When oxygen vacancy near the a-HfO2/a-In2O3 interface (2.6 Å into the amorphous In2O3 from interface 2, total charge 0, reaction: the O vacancy + H2 → 2 H on its cations) is calculated with HISS + transition-state theory with a kT/h prefactor (remark: one path at one site in one model; may include a change elsewhere in the stack; not checked against measurements), the log10 of the zero-point-corrected reverse rate per second (at 125 °C) is -5.6 and the log10 of the zero-point-corrected reverse rate per second (at 400 °C) is 2.2.
We ran r2SCAN + SOC + Boltzmann transport with a constant mean free path on tetragonal Pt5CdAs (P4/mmm, no. 123) (at the r2SCAN equilibrium geometry) (remark: the same calculation in r2SCAN missed its lab check) and found that its apparent carrier density from the size of the mean Hall coefficient at 295 K is 0.956 ×10²² cm⁻³ and its Hall mobility at 295 K per nm of mean free path is 3.87 cm²/(V s).
We ran ωB97M-V//ωB97X-D3(BJ) on the gas-phase dissociation BH2(NEt2)⁺ → BH(NEt2)⁺ + H (remark: not checked against measurements) and found that its dissociation energy at 0 K is 1.61 eV.
When tetragonal Nb4CoSi (P4/mcc, no. 124) (at the r2SCAN equilibrium geometry) is calculated with HSE06 + Boltzmann transport with a constant relaxation time (remark: the same calculation in r2SCAN missed its lab check on Hall coefficients for a constant mean free path; a component's sign depends on the scattering that is assumed), the ordinary weak-field Hall coefficient at 295 K (negative if electron-like) (field along a) is 1.64 ×10⁻¹⁰ m³/C, the ordinary weak-field Hall coefficient at 295 K (negative if electron-like) (field along c) is 4.37 ×10⁻¹⁰ m³/C and the ordinary weak-field Hall coefficient at 295 K (negative if electron-like) (averaged over directions) is 2.55 ×10⁻¹⁰ m³/C.
When the reaction SiH3CH3(g) + H* → SiH2CH3* + H2(g) (exchange with a surface group; the molecule's Si atom gives one of its own H atoms to the leaving group, and takes the surface's) at a surface Si atom on H-covered Si(110) (1.25 nm² cell) is calculated with rev-vdW-DF2//r2SCAN+rVV10 (remark: not checked against measurements), the adsorption energy before reaction (negative if bound) is -0.23 eV, the reaction energy (from the separated reactants to the separated products) is -0.11 eV, the reaction energy (from the separated reactants to the adsorbed products, before desorption) is -0.17 eV and the desorption energy of the gaseous product is 0.05 eV.
When the aqueous conversion of [Co(C2H4NO2)(H2O)4]⁺ (octahedral, quartet, ligand bound by 1 O on N and 1 carbonyl O, protonated at amide N) to [Co(C2H4NO2)(H2O)3]⁺ (trigonal bipyramidal, quartet, ligand bound by 1 O on N and 1 carbonyl O, protonated at amide N) (balanced by liquid water; ligand, in any protonation state: acetohydroxamate) is calculated with LC-ωPBE-D3(BJ)/SMD//B3LYP-D4 with no outer waters (remark: not checked against measurements), the standard Gibbs energy change at 25 °C is 3.3 kJ/mol.
We ran r2SCAN ΔSCF on an In atom (with a share of the trapped electrons; neighbours O at 2.03, 2.13, 2.44 and 2.56 Å; nearest metal In at 2.98 Å; 3.06 Å from the defect) at interstitial H (charge -1; as a hydroxyl; nearest metals Zn at 2.4 Å, Zn at 2.4 Å, Zn at 2.4 Å, Zn at 2.9 Å and Zn at 3.0 Å) in amorphous InGaZnO4 (a-InGaZnO4) (remark: not checked against measurements; a learned potential made the glass; metals trap two of the electrons, and in HSE06 such forms are almost never as stable as charge +1; includes a lasting rearrangement of the glass; without the cell's charged background, about 0.2 eV higher per unit of positive charge) and found that its core-level In 3d binding-energy shift (relative to its element's mean in the defect-free film) is -0.63 eV.
When the reaction HfCp2Me2 → Hf(C5H5)2Me* + Me* (with one of the surface's OH pulled off it and onto the Hf in the product's settled form, so that the unit has no bond to the surface; HfCp2Me2 = bis(cyclopentadienyl)dimethylhafnium) on Cu2O(100) with 5.6 bridging OH per nm² (a model of copper's native oxide) (1.43 nm² cell, gas at 10 Pa) is calculated with transition-state theory on HSE06-D3(BJ)//r2SCAN+rVV10 (remark: r2SCAN+rVV10 missed its lab check on sticking probabilities; a product has no bond to the surface, and might desorb; the product can fall back, so it assumes a further step that takes 1 s; with estimated vibrations), the log10 of the net rate per site in s⁻¹, ignoring competing reactions (150 °C) is -1.7, the log10 of the net rate per site in s⁻¹, ignoring competing reactions (250 °C) is -1.8, the log10 of the net rate per site in s⁻¹, ignoring competing reactions (350 °C) is -1.9 and the log10 of the net rate per site in s⁻¹, ignoring competing reactions (450 °C) is -2.5.
When a recoiling N atom in hexagonal aluminum nitride (AlN) (P63mc, no. 186) (B4 (wurtzite) structure, knock-on atom with 4 bonds to Al, 192-atom box at 0 K, knock-on direction [-1 0.57 0.43 0.55], 33° from aiming at a first neighbour, Al atom at forward distance 1.6 Å and lateral offset 1.0 Å, one simulation with 20.6 eV initial kinetic energy) is calculated with HSE06 on r2SCAN geometries (remark: not checked against measurements), the energy stored in the relaxed damage is 9.32 eV.
When a surface Al atom (bonded to 6 Ni and 2 Al, and to N of the adsorbate; 0.4 Å above the adsorbate-free surface's top heavy atom; one of 2 alike) beside intact adsorbed Ti(NMe2)4 on NiAl(110) (clean surface) (coverage = 1.08/nm2) is calculated with PBEsol ΔSCF on r2SCAN+rVV10 geometries (remark: its lab check passed, but had no case like this), the core-level Al 2p3/2 binding-energy shift (relative to the substrate's own line) is 0.18 eV.
We ran r2SCAN-D4//ωB97X-D3(BJ) on gaseous GeF2Cl2 (name: dichlorodifluorogermane) (remark: not checked against measurements) and found that its adiabatic ionization energy is 11.80 eV, its vertical electron affinity is 0.41 eV, its adiabatic electron affinity is 2.01 eV and its anion vertical detachment energy is 3.67 eV.
When the gas-phase abstraction Ir(EtCp)(chd) + CH3 → Ir(cyclo[CH2CHCHCHCHCH])(EtCp) + CH4 (chd: 1,3-cyclohexadiene) is calculated with ωB97M-V//ωB97X-D3(BJ) (remark: this method missed its lab check on transition metals' reaction enthalpies), the reaction enthalpy at 298 K is -61.7 kJ/mol, the Gibbs energy of reaction at 100 °C and 1 bar is -64.8 kJ/mol, the Gibbs energy of reaction at 200 °C and 1 bar is -65.6 kJ/mol, the Gibbs energy of reaction at 300 °C and 1 bar is -66.4 kJ/mol and the Gibbs energy of reaction at 400 °C and 1 bar is -67.1 kJ/mol.
We ran DFT-PBEsol on interstitial C in cubic BAs (F-43m) (charge +1, 1 unpaired electron) (remark: from a small supercell, whose images affect the defect strongly) and found that its on-site force constant of C (softest direction) is 3.2 eV/Å², its on-site force constant of C (intermediate direction) is 25.4 eV/Å² and its on-site force constant of C (stiffest direction) is 43.1 eV/Å².
When an adlayer of Cp on Mo(110) (1.12 nm² cell) is calculated with optB88-vdW//rev-vdW-DF2 (remark: not checked against measurements; at best metastable in rev-vdW-DF2; a forced packing, past saturation), the mean formation energy per adsorbate (4.5 per nm², against CH4(g) and H2(g)) is 4.69 eV.
We ran ωB97M-V//ωB97X-D3(BJ) on dissociative electron attachment to gas-phase InF2Br yielding Br⁻ and InF2 (remark: not checked against measurements) and found that its thermochemical threshold energy at 0 K is -0.16 eV.
We ran PBEsol on r2SCAN geometries on Si migration by the interstitial mechanism in Mo2N (I41/amd) (remark: not checked against measurements; the host's order may not be its lowest; the perfect host can distort, which makes this less sure; a lower, rearranged form of the interstitial may be missing; a lower, disordered structure isn't counted) and found that its migration barrier (within the (001) plane) is 1.72 eV, its migration barrier (in all three dimensions) is 2.16 eV and its solution energy at the highest saddle (against bulk Si) is 5.08 eV.
We ran optB86b-vdW on 6L-MoSe2 in the AbA–BcB–CaC–AbA–BcB–CaC stacking configuration (stacking sequence read from the bottom up, capital letters denote anions) (remark: not checked against measurements) and found that its mean electrostatic potential at layer 2's atoms minus layer 1's (from the bottom) is -42.1 mV, its mean electrostatic potential at layer 3's atoms minus layer 2's (from the bottom) is -52.4 mV, its mean electrostatic potential at layer 4's atoms minus layer 3's (from the bottom) is -52.3 mV, its mean electrostatic potential at layer 5's atoms minus layer 4's (from the bottom) is -52.4 mV and its mean electrostatic potential at layer 6's atoms minus layer 5's (from the bottom) is -60.1 mV.
We ran r2SCAN+rVV10 on H2O on GaN(10-10) with each top-layer Ga capped by one F and each top-layer N by one H (molecularly adsorbed at 1.01 per nm²) and found that its net Bader charge on the adsorbate is 0.03 e and its vacuum level shift on adsorption is -0.64 eV.
When N2O on monoclinic HfO2(001) after fluorination to 7.6 bridging F per square nanometre (molecularly adsorbed at 0.95 per nm²) is calculated with r2SCAN+rVV10 (remark: one of several forms of this termination; the surface is metastable, as it has a lower form), the deformation energy of the surface is 0.08 eV, the deformation energy of the adsorbate is 0.02 eV, the interaction energy of the deformed adsorbate and surface is -0.69 eV, the nonlocal dispersion term of the adsorption energy is -0.19 eV, the zero-point energy change on adsorption is 0.03 eV and the highest harmonic wavenumber of the adsorbate is 2367 cm-1.
We ran transition-state theory on r2SCAN+rVV10 on bis(tert-butylimido)bis(dimethylamido)molybdenum adsorbed on a full inhibitor layer of butylphosphonic acid (bound by BuPO3H2 → PC4H10O3* + ½ H2; 5.4 per nm²), less one molecule per cell, on clean W(110) (in-plane cell area 1.48 nm², pressure of the gas 10 Pa) (remark: not checked against measurements; the reference layer relaxed to a lower form; with estimated vibrations) and found that its log10 of the equilibrium fractional coverage by the intact molecule, ignoring reactions (250 °C) is -10.1.
When the point defect Ru_i in YAG (YAG) is calculated with DFT-r2SCAN, the Bader charge of the Ru atom (defect charge +5) is 2.02 e, the Bader charge of the Ru atom (defect charge +4) is 1.67 e, the Bader charge of the Ru atom (defect charge +3) is 1.32 e, the Bader charge of the Ru atom (defect charge +2) is 0.92 e, the Bader charge of the Ru atom (defect charge +1) is 0.33 e and the Bader charge of the Ru atom (defect charge 0) is 0.31 e.
We ran r2SCAN-D4//ωB97X-D3(BJ) on the gas-phase ligand exchange MoOCl4 + AlH3 → MoH(O)Cl3 + AlH2Cl (remark: not checked against measurements) and found that its reaction enthalpy at 298 K is -98.9 kJ/mol.
We ran DFT-PBEsol on kotulskite (palladium monotelluride) (P63/mmc, no. 194) (at the r2SCAN equilibrium geometry) and found that its ballistic conductance per area (across the (0001) plane) is 0.908 ×10¹⁵ S/m², its ballistic conductance per area (across the (10-10) plane) is 0.601 ×10¹⁵ S/m², its ballistic conductance per area (across the (11-20) plane) is 0.631 ×10¹⁵ S/m² and its ballistic conductance per area (across the (10-11) plane) is 0.678 ×10¹⁵ S/m².
We ran DFT-r2SCAN on a copper-for-boron substitution in NbB2 (P6/mmm, no. 191) and found that its Bader charge of Cu is -0.70 e, its magnetic moment of Cu is 0.0 μB, its relaxation volume is 7.6 Å³ and its shortest Cu-B distance is 1.93 Å.